First-principles data

formula & space group & system & method & result \\
\hline
wadsleyite (dimagnesium silicate) & Imma, #74 & gap: HSE06, wavelength: 589, thickness: 500 & r²SCAN with independent particles and HSE06's gap & polarization anisotropy of the absorption onset 0.45 eV; α at λ = 589 nm 0.00 per μm; theoretical maximum solar cell efficiency for a film 500 nm thick 0.0 %; ε∞ (IPA) 2.75; constringence 79.4 \\
ZnKP & P6₃/mmc, #194 & gap: HSE06, wavelength: 589, thickness: 500 & r²SCAN+rVV10 with independent particles and HSE06's gap & polarization anisotropy of the absorption onset 1.17 eV; α at λ = 589 nm 2.39 per μm; theoretical maximum solar cell efficiency for a film 500 nm thick 24.7 %; ε∞ (IPA) 6.75 \\